Simulation summary

PET-OMAD-S (machine-learned potential) run on rock-salt PbSe (Fm3̄m, No. 225), -2% strain applied along the [111] axis finished: energy relative to the unstrained cell = 0.973 meV/atom, uniaxial stress, positive in tension = -0.535 GPa
DFT (LDA) run on Ga4Te2SeS (P3m1), +2.4% biaxial strain in the (0001) plane finished: volume = 26.3 Å³ per atom
DFT-PBEsol run on GeSiO₄ (Cmmm, No. 65), -3% (001) biaxial strain finished: longest distance from Ge to its first shell of neighbours = 1.860 Å, strain normal to the (001) plane = 1.936 %
DFT-PBE run on Na₂Au₂PbGe (Cm, No. 8) finished: density of states within about 0.2 eV of the Fermi level = 0.281 states/eV per atom
DFT-PBEsol run on ZrSeS, 2D form, fixed SnSeS cell (remark: doubtful) finished: electron affinity = 5.24 eV
DFT-r2SCAN run on wurtzite BeTe finished: shear modulus (Hill average) = 42.22 GPa, Young's modulus (Hill average) = 102.5 GPa, elastic constant C11 = 120.8 GPa, elastic constant C12 = 34.49 GPa, elastic constant C13 = 21.54 GPa
DFT-PBEsol run on 14H-SiC, -1.6% (0001) biaxial strain finished: electron effective mass = 0.48 electron masses; vs measured: unstrained SiC (α, wurtzite, P63mc): electron mass = 0.6 m_e
DFT-PBE run on 1T-TiTe₂ finished: density of states within about 0.2 eV of the Fermi level = 0.449 states/eV per atom, mean Fermi velocity = 3.751 10⁵ m/s
DFT-PBEsol run on Hg₃S₂Se (I4̄m2, No. 119) (remark: doubtful) finished: elastic constant C44 = 21.57 GPa, Poisson's ratio (Hill average) = 0.386, longitudinal speed of sound in a polycrystal = 3.128 km/s, transverse speed of sound in a polycrystal = 1.347 km/s, elastic Debye temperature = 151.8 K
DFT-PBE run on Pb₄SnS₅ (I4/mmm, No. 139), at 2 GPa finished: change in volume = -3.476 %
PET-OMAD-S (machine-learned potential) run on ReO3-type WO₃ finished: bulk modulus = 234 GPa; vs measured: WO3 (P21/c): bulk modulus = 27 GPa
RPBE run on Hg2HfSe4 (I-4) finished: volume = 33.0 Å³ per atom